Calculated properties

HfW₃Cl₁₀ (hafnium tungsten chloride) (space group C2/m), gap: G0W0, wavelength: 589, thickness: 500 by r2SCAN with spin-orbit coupling, by independent particles and with the shift to G0W0's gap, where absorption reaches 1 per μm => photon energy at which absorption reaches 1 per μm with spin-orbit coupling 4.74 eV